Simulation summary

When monoclinic ordered Mg₀.₅Hg₀.₅O (space group C2/c, No. 15) is calculated with r2SCAN meta-GGA, the calculated min. direct gap is 2.80 eV and the calculated E_g^SOC is 2.43 eV.
We ran r²SCAN+U and HSE06 on CrHPO3·2H2O (space group P212121) (remark: signs depend on the cell's orientation) and found that its piezoelectric strain tensor component d14 is 0.4 pC/N, its piezoelectric strain tensor component d25 is 0.0 pC/N and its piezoelectric strain tensor component d36 is -9.0 pC/N.